Calculated properties

| compound | space group | case | functional | remark | highest optical phonon frequency at Γ [cm^-1] |
|---|---|---|---|---|---|
| eta-AuSn4 | Ccce | +1.6% biaxial strain in the (001) plane, other dimensions held | r²SCAN | without LO-TO splitting | 125 |